Calculated properties

1. alpha-Sn (Fd-3m), -3% uniaxial strain along [110]: DFT (LDA) density of states within about 0.2 eV of the Fermi level 0.089 states/eV per atom
2. Si3Sb4 (P63/m): PET-OMat-S (machine-learned potential) elastic constant C44 8.97 GPa, Poisson's ratio (Hill average) 0.376, longitudinal speed of sound in a polycrystal 3.372 km/s, transverse speed of sound in a polycrystal 1.502 km/s, elastic Debye temperature 157.4 K
3. Mg3Ca (Fm-3m, no. 225): HISS calculated band gap 0.0 eV
4. LiZrRhGe (F-43m, no. 216): hybrid DFT (HSE06) calculated smallest direct gap 2.620 eV
5. Pb4CGe3 (P-4m2), -3% biaxial strain in the (001) plane: HSEsol density of states within about 0.2 eV of the Fermi level 0.173 states/eV per atom, energy relative to the unstrained cell 13.50 meV/atom, mean in-plane stress, positive in tension -2.676 GPa
6. BaCuAs2 (R-3m, no. 166): DFT-PBEsol resistivity times mean free path, ρλ (along c) 23.01 10⁻¹⁶ Ω m²
7. Hf2IrSi2 (Immm, no. 71): SevenNet-0 (machine-learned potential) (remark: without LO-TO splitting) highest zone-center phonon frequency 390 cm⁻¹
8. In6PSb5 (Pmm2, no. 25): HISS calculated band gap 0.5 eV
9. YTaAl4 (F-43m, no. 216): PET-MAD-S 1.6 (machine-learned potential) formation energy -0.3 eV per atom
10. GaAlB2P4 (Amm2, no. 38): DFT (r2SCAN) formation energy -0.3 eV per atom
11. Zn3Cd2In2S8 (F222, no. 22), -2.4% equibiaxial strain in (001): r2SCAN+SOC volume 23 Å³ per atom
12. HfSn3S3Se5 (P3m1, no. 156), uniaxially strained by +1.5% along [11-20]: DFT (LDA) calculated smallest direct gap 0.746 eV
13. MgAgInGa (Cm, no. 8): DFT-PBEsol bulk modulus 59 GPa
14. ordered BaS0.25Se0.75 (Cmmm, no. 65): DFT (r2SCAN) (remark: doubtful) mean electron effective mass 0.43 electron masses
15. HfAlB4 (P6/mmm, no. 191), superlattice with a 1 + 1 repeat: CHGNet 0.3.0 (machine-learned potential) volume 9 Å³ per atom
16. Ba2Cu2Cd2S5 (C2/m): r2SCAN+D4 formation energy -1.3 eV per atom
17. ScHfO (P4/nmm): DFT-PBEsol lowest optical phonon at the zone centre (negative if imaginary) 108.6 cm⁻¹, resistivity from phonons at 300 K (in the basal plane) 53.42 μΩ cm, resistivity from phonons at 300 K (along c) 36.55 μΩ cm, electron-phonon coupling constant λ 0.637, electrons' mean free path at 300 K 3.239 nm
18. TaPd (P4/mmm, no. 123): optB88-vdW density of states within about 0.2 eV of the Fermi level 0.790 states/eV per atom, mean Fermi velocity 5.184 10⁵ m/s, Drude plasma energy (mean over directions) 6.412 eV, Drude plasma energy (in the basal plane) 6.437 eV, Drude plasma energy (along c) 6.360 eV, resistivity times mean free path, ρλ (mean over directions) 7.277 10⁻¹⁶ Ω m²
19. Tl2CdSnTe3Se (Cm, no. 8): r2SCAN+rVV10+SOC density of states within about 0.2 eV of the Fermi level 0.372 states/eV per atom
20. caesium hexafluorobromate (R-3m, no. 166): DD-RSH-CAM calculated smallest direct gap 7.860 eV
21. infinite-layer CaCuO2, under biaxial strain of +3% in the (100) plane, other dimensions fixed: PBEsol+DMFT largest lasting moment of a d shell in the paramagnet 0.269 μB, largest instantaneous moment of a d shell 0.800 μB, mass enhancement of the quasiparticles 2.261
22. NaLa2TaS2O4 (P1, no. 1): DFT (r2SCAN) density 5.574 g/cm³, mean distance to the nearest neighbour 2.194 Å, lattice constant a 5.940 Å, lattice constant b 6.202 Å, lattice constant c 6.214 Å, mean distance from O to its nearest neighbour 1.977 Å
23. LaPt2Sn2 (I4/mmm, no. 139): MACE-MPA-0 (machine-learned potential) (remark: without LO-TO splitting) highest zone-center phonon frequency 162 cm⁻¹
24. K3AlP2 (Ibam, no. 72), under biaxial strain of +2.4% in the (001) plane, other dimensions fixed: DFT (r2SCAN) lowest optical phonon at the zone centre (negative if imaginary) 61.23 cm⁻¹
25. Cs5AuSOSe (P4mm, no. 99): DFT-PBEsol mean electron effective mass 0.45 electron masses
26. Bi2In2S5O (P1, no. 1), -0.75% equibiaxial strain in (010): DD-PBE0 calculated smallest direct gap 2.311 eV
27. V8Pd (I4/mmm, no. 139): DFT (r2SCAN) volume 13 Å³ per atom
28. Ru2Ni (P-3m1), +1.6% biaxial strain in the (0001) plane: hybrid DFT (HSE06) calculated band gap 0.0 eV
29. ZrRuPdGa (I-4m2, no. 119): DFT-PBEsol density of states within about 0.2 eV of the Fermi level 0.302 states/eV per atom, mean Fermi velocity 6.317 10⁵ m/s, shear modulus (Hill average) 66.17 GPa, Young's modulus (Hill average) 177.9 GPa, elastic constant C11 237.7 GPa, elastic constant C12 166.6 GPa
30. MgLaNi2Bi2 (P-3m1, no. 164): hybrid DFT (HSE06) formation energy -0.5 eV per atom
31. YRhC2 (Amm2, no. 38): DFT (LDA) density of states within about 0.2 eV of the Fermi level 0.206 states/eV per atom
32. B1 calcium selenide: DFT-PBEsol lattice constant a 5.868 Å, density 3.913 g/cm³, mean distance to the nearest neighbour 2.934 Å, mean distance from Ca to its 6 nearest neighbours 2.934 Å [experiment: a = 5.91 Å (rocksalt), density = 3.8 g/cm³ (cubic, 298 K)]